First-principles data

nitrided SiO2 on the polar faces of 4H-SiC, model's 3 Si atoms bonded to two N and two O in the amorphous SiO2 in a stack
functional: PBEsol on HSE06 geometries
remark: atoms' shifts narrowly missed their lab check; one small model of the interface; the frozen core made Si's shifts 12% too large in test molecules; includes this model's interface dipole
mean initial-state Si 2p binding-energy shift (relative to the mean line inside the 4H-SiC): 0.74 eV
lowest initial-state Si 2p binding-energy shift (relative to the mean line inside the 4H-SiC): 0.70 eV
highest initial-state Si 2p binding-energy shift (relative to the mean line inside the 4H-SiC): 0.77 eV